{"formula": "perovskite SrTiO3 with 1 Zn for Ti and 2 Ta for Ti in 4 formula units", "case": "lowest arrangement found, stress-free, space group P1, pseudocubic axes a ≤ b ≤ c", "xc": "r2SCAN+rVV10", "remark": "not checked against measurements; functionals disagree on whether it's polar; the cell is polar, so this may be a frozen ferroelectric's response; omits the quantum motion that keeps real SrTiO3 non-polar; includes local shifts around the defects", "ionic contribution to the polarization based on formal charges [μC cm⁻²]": 1.1}